DFT results

Within r2SCAN, the (105) surface of Ni2Cu3Zn4Ga (space group P4/mmm) (no spin) is found to have a work function of 4.8 eV. The (001) surface of HfBi (space group P4/nmm) was studied in r²SCAN+D4, where its work function equals 4.5 eV.